DFT results

Ag₂AlAsS₄ (P1) by DFT-LDA -> hole eff. mass (directional harmonic avg.) 0.962 m₀
RbInC₂O₆ (R3̄) by r²SCAN (remark: doubtful) -> hole eff. mass (directional harmonic avg.) 3.732 m₀
ordered AlTa₀.₅Nb₀.₅O₄ (Imm2) by r²SCAN -> hole eff. mass (directional harmonic avg.) 1.771 m₀, Γ-point frequency of the computational cell's topmost phonon branch 878.9 cm^-1, energy of mixing ΔE_mix (reference states: AlNbO₄ and AlTaO₄, both in space group I41md) 0.129 meV/atom
Sr3Al2MoO9 (P-3m1) by r²SCAN -> hole eff. mass (directional harmonic avg.) 1.129 m₀